Simulation summary

ReGa2 [Fddd], (131) surface | RPBE | RPBE-calculated nitrogen adsorption energy ΔE_N*: -0.22 eV
alpha-tin(II) oxide [P4/nmm], (001) surface | the study of adsorption in HSE06+D4 (starting from r2SCAN+rVV10's structures) | CO adsorption energy (HSE06+D4): -0.20 eV
ZrSnO4 [P2/c], (111) surface, against: InP | band alignment (HSE06, as a correction to r2SCAN) (remark: about 0.4 eV more on a face of like energy) | HSE06 conduction band offset relative to InP: 0.99 eV | limiting band-offset barrier for carriers from InP at the most stable face (HSE06): 0.99 eV
La8Ir24ZnGa15 [Cmm2] | r²SCAN | volume per atom: 18 Å3/atom
Pu3InN [Pm-3m] | r²SCAN | magnetization M: 3.2 μB per atom
Ba3SrMo4O16 [P1], (10-2) surface | r²SCAN | γ_surf: 0.5 J/m^2
CuIn3Sb2Te2 [P-4m2], (001) surface | r2SCAN+rVV10 | IP: 5.4 eV
Cu2MgGeTe4 [I-42m] | r2SCAN+rVV10 | shear modulus: 21 GPa | Young's modulus (Y): 56 GPa
Sr2MnSn2O8 [C2/m], (31-1) surface | r2SCAN+rVV10 | γ_surf: 1.0 J/m^2
GdNi4In [F-43m], (100) surface | r²SCAN | vacuum work function: 3.1 eV
W2OsB2 [Pnnm], (210) surface | r²SCAN | γ_surf: 3.0 J/m^2
TiMn2Al5 [I4/mmm] | r²SCAN | shear modulus: 95 GPa | Young's modulus (Y): 222 GPa
Zn2SeS [P-4m2] | r2SCAN+D4 | ΔE_f: -0.9 eV atom⁻¹
CdIn2SnAs4 [I-42m], tantalum incorporated on the tin sublattice | a hydrogen-like model (on r2SCAN's band mass) (remark: a hydrogen-like estimate) | HSE06 depth of the defect's deepest level from the nearer band edge: 0.00 eV | HSE06 depth of the Ta donor level below the CBM: 0.00 eV
Mg7In2 [C2/m] | r²SCAN | shear modulus: 20 GPa | Young's modulus (Y): 52 GPa
Na2UO2(BO3) [Cmcm] | HSE06 | magnetization M: 0.0 μB per atom